Relaxed structures from a DFT study of interstitial B at the Σ9 (221)[1-10] symmetric tilt grain boundary in fluorite CoSi2

They can include metastable forms and reference structures, such as a clean host or a free molecule. Learned potentials proposed many of the starting structures, and made any amorphous part.

A slab (84 Co and 168 Si atoms), relaxed in r2SCAN with the first 42 atoms held:
252
Lattice="11.276 0 0 0 11.276 0 0 0 37.57" pbc="T T F"
Si 0.838 6.887 16.794
Si 4.597 6.887 16.794
Si 8.356 6.887 16.794
Si 2.748 1.218 16.913
Si 6.507 1.218 16.913
Si 10.266 1.218 16.913
Co 0.875 2.453 17.428
Co 4.633 2.453 17.428
Co 8.392 2.453 17.428
Si 2.754 3.601 17.701
Si 6.513 3.601 17.701
Si 10.271 3.601 17.701
Si 0.875 9.292 17.97
Si 4.634 9.292 17.97
Si 8.392 9.292 17.97
Co 2.731 10.625 18.199
Co 6.49 10.625 18.199
Co 10.249 10.625 18.199
Si 0.838 0.519 18.541
Si 4.596 0.519 18.541
Si 8.355 0.519 18.541
Si 1.045 6.157 19.025
Si 4.804 6.157 19.025
Si 8.562 6.157 19.025
Co 2.91 4.987 19.367
Co 6.669 4.987 19.367
Co 10.427 4.987 19.367
Si 1.008 3.654 19.596
Si 4.766 3.654 19.596
Si 8.525 3.654 19.596
Si 2.888 9.239 19.865
Si 6.646 9.239 19.865
Si 10.405 9.239 19.865
Co 1.008 8.091 20.138
Co 4.767 8.091 20.138
Co 8.525 8.091 20.138
Si 2.893 6.856 20.653
Si 6.652 6.856 20.653
Si 10.41 6.856 20.653
Si 1.044 1.249 20.772
Si 4.803 1.249 20.772
Si 8.562 1.249 20.772
Si 2.746 5.024 6.491
Si 6.505 5.024 6.491
Si 10.263 5.024 6.491
Co 0.866 6.327 6.803
Co 4.625 6.327 6.803
Co 8.383 6.327 6.803
Si 2.746 7.515 7.316
Si 6.505 7.515 7.316
Si 10.263 7.515 7.316
Si 0.866 1.932 7.374
Si 4.625 1.932 7.374
Si 8.383 1.932 7.374
Co 2.744 3.149 7.702
Co 6.503 3.15 7.702
Co 10.262 3.149 7.702
Si 0.865 4.425 8.098
Si 4.624 4.425 8.098
Si 8.383 4.425 8.098
Si 2.745 10.045 8.156
Si 6.503 10.045 8.156
Si 10.262 10.045 8.156
Co 0.865 11.248 8.526
Co 4.623 11.248 8.526
Co 8.382 11.248 8.527
Si 6.503 1.25 8.993
Si 10.262 1.25 8.993
Si 2.744 1.25 8.993
Si 0.867 6.908 9.007
Si 4.626 6.908 9.007
Si 8.384 6.908 9.007
Co 2.746 8.148 9.487
Co 6.505 8.148 9.487
Co 10.264 8.148 9.487
Si 2.744 3.777 9.894
Si 6.503 3.778 9.894
Si 10.261 3.778 9.894
Si 0.865 9.398 9.897
Si 4.624 9.398 9.897
Si 8.383 9.398 9.897
Co 0.864 5.031 10.329
Co 4.623 5.031 10.329
Co 8.381 5.031 10.329
Si 0.862 0.62 10.74
Si 4.621 0.62 10.74
Si 8.38 0.62 10.741
Si 2.742 6.264 10.802
Si 6.501 6.264 10.802
Si 10.259 6.264 10.802
Co 2.74 1.88 11.198
Co 6.499 1.88 11.198
Co 10.258 1.88 11.198
Si 0.86 3.137 11.652
Si 4.619 3.137 11.652
Si 8.377 3.137 11.652
Si 2.739 8.77 11.697
Si 6.498 8.77 11.697
Si 10.257 8.77 11.697
Co 0.861 10.028 12.105
Co 4.619 10.028 12.105
Co 8.378 10.028 12.105
Si 2.74 0.001 12.517
Si 6.498 0.001 12.517
Si 10.257 0.001 12.517
Si 0.859 5.641 12.553
Si 4.618 5.641 12.553
Si 8.376 5.641 12.553
Co 2.737 6.886 13.025
Co 6.496 6.887 13.025
Co 10.255 6.886 13.025
Si 2.737 2.519 13.41
Si 6.496 2.519 13.41
Si 10.255 2.519 13.41
Si 0.856 8.155 13.439
Si 4.615 8.155 13.439
Si 8.374 8.155 13.439
Co 0.856 3.772 13.885
Co 4.615 3.772 13.885
Co 8.373 3.772 13.885
Si 0.858 10.637 14.316
Si 4.617 10.637 14.316
Si 8.376 10.638 14.316
Si 2.733 5.017 14.365
Si 6.492 5.017 14.365
Si 10.251 5.017 14.364
Co 2.737 0.627 14.717
Co 6.496 0.627 14.717
Co 10.255 0.627 14.717
Si 0.858 1.861 15.167
Si 4.616 1.861 15.167
Si 8.375 1.861 15.167
Si 2.726 7.503 15.214
Si 6.485 7.503 15.214
Si 10.243 7.503 15.214
Co 0.851 8.763 15.686
Co 4.61 8.763 15.686
Co 8.368 8.763 15.686
Si 2.732 10.016 16.049
Si 6.491 10.016 16.049
Si 10.249 10.016 16.049
Si 0.854 4.339 16.059
Si 4.613 4.339 16.06
Si 8.371 4.339 16.059
Co 2.722 5.628 16.666
Co 6.481 5.629 16.666
Co 10.239 5.629 16.666
Co 2.92 11.266 20.897
Co 6.679 11.267 20.896
Co 10.439 11.266 20.9
Si 2.909 4.377 21.518
Si 6.665 4.374 21.516
Si 10.427 4.377 21.517
Si 1.031 9.975 21.514
Si 4.788 9.977 21.507
Si 8.548 9.978 21.504
Co 1.032 3.126 21.878
Co 4.789 3.124 21.882
Co 8.55 3.123 21.876
Si 2.916 1.863 22.352
Si 6.676 1.864 22.352
Si 10.436 1.863 22.355
Si 1.027 7.501 22.403
Si 4.784 7.494 22.399
Si 8.542 7.494 22.396
Co 6.662 6.259 22.846
Co 10.425 6.265 22.847
Co 2.906 6.263 22.851
Si 8.548 5 23.237
Si 2.913 10.652 23.202
Si 6.671 10.653 23.2
Si 10.428 10.655 23.205
Si 1.028 4.999 23.259
Si 4.784 4.995 23.265
Co 1.034 9.412 23.696
Co 4.792 9.405 23.678
Co 8.55 9.402 23.673
Si 1.038 2.514 24.123
Si 4.79 2.512 24.129
Si 8.552 2.517 24.12
Si 6.668 8.148 24.157
Si 2.912 8.151 24.167
Si 10.431 8.151 24.167
Co 2.913 1.244 24.541
Co 6.672 1.25 24.542
Co 10.433 1.251 24.546
Si 1.036 -0.001 25.037
Si 6.661 5.625 25.042
Si 10.441 5.645 25.046
Si 4.791 11.274 25.009
Si 8.554 11.272 25
Si 2.913 5.636 25.055
Co 8.559 4.398 25.443
Co 1.035 4.38 25.467
Co 4.788 4.373 25.483
Si 2.91 3.118 25.89
Si 6.671 3.125 25.879
Si 10.442 3.122 25.889
Si 8.549 8.746 25.894
Si 1.034 8.781 25.931
Si 4.793 8.762 25.909
Co 2.912 7.513 26.38
Co 6.67 7.493 26.37
Co 10.434 7.511 26.385
Si 2.915 0.611 26.753
Si 6.672 0.628 26.757
Si 10.437 0.629 26.757
Si 1.039 6.243 26.835
Si 4.786 6.245 26.845
Si 8.555 6.257 26.841
Co 8.557 10.629 27.206
Co 4.799 10.659 27.23
Co 1.029 10.676 27.277
Si 8.567 3.769 27.578
Si 1.033 3.746 27.667
Si 4.782 3.741 27.694
Si 2.913 9.399 27.688
Si 6.672 9.393 27.652
Si 10.438 9.394 27.688
Co 2.887 2.465 28.097
Co 6.713 2.521 28.099
Co 10.417 2.502 28.125
Si 8.543 1.19 28.476
Si 4.824 1.266 28.54
Si 1.029 1.249 28.635
Si 2.914 6.886 28.586
Si 6.674 6.868 28.576
Si 10.428 6.887 28.587
Co 1.037 5.583 29.056
Co 4.773 5.6 29.074
Co 8.564 5.579 29.07
Si 4.809 10.049 29.443
Si 8.532 10.042 29.428
Si 2.908 4.376 29.466
Si 6.632 4.439 29.492
Si 10.469 4.431 29.52
Si 1.038 10.081 29.491
Co 8.543 3.126 29.796
Co 6.676 8.774 29.843
Co 2.885 8.794 29.908
Co 10.459 8.803 29.91
Si 1.034 7.518 30.182
Si 4.79 7.578 30.203
Si 8.559 7.574 30.183
Si 10.445 1.819 30.283
Si 6.638 1.862 30.315
Si 3.048 1.963 30.261
Co 8.557 0.71 30.71
Co 4.782 0.688 30.762
Si 6.68 10.67 31.045
Si 3.041 10.629 31.099
Si 10.257 10.61 31.123
